Computed values

GAM gives intermetallic BaCoZnAl (R3m) a calculated band gap Eg of 0.0 eV. HSE gives In5BP2As4 (P4mm) a calculated band gap Eg of 0.0 eV. PBEsol+DMFT predicts that intermetallic NbCo₆Ni₅ (Cmmm) has a calculated band gap Eg of 0.0 eV. HSE predicts that Cs2NaLi2Br5 (P1) (-3% uniaxial strain along [100]) has a calculated band gap Eg of 5.5 eV.